Computed values

3C-silicon carbide (F-43m), Si self-interstitial (Si_{i}), 3C polytype, charge +3, spin 1/2, about C3v symmetry, nucleus: Si with 4 C at 1.81 to 2.00 Å and 1 Si at 2.38 Å, 2.38 Å from the atom with the most spin, mean of 3 alike by hybrid DFT (HSE06) (remark: the cell is far too small for this state) → Voronoi atomic spin population ρ 0.015 electrons, atomic p spin population ρ_p (PAW sphere) 0.001 electrons, atomic d spin population ρ_d (PAW sphere) 0.003 electrons